DFT results

- CdCl2-type Cl2Ni, -4.5% equibiaxial strain in (0001): DFT-LDA magnetic moment 0.67 μB per atom
- NbO8Ti2V [Cmm2, orthorhombic]: GGA-PBEsol magnetic moment 0.16 μB per atom
- BiFeO6Sr2 [P4/mmm, tetragonal]: LAK magnetic moment 0.46 μB per atom
- B2Fe2Ga [Cmmm, orthorhombic]: r2SCAN meta-GGA magnetic moment 0.61 μB per atom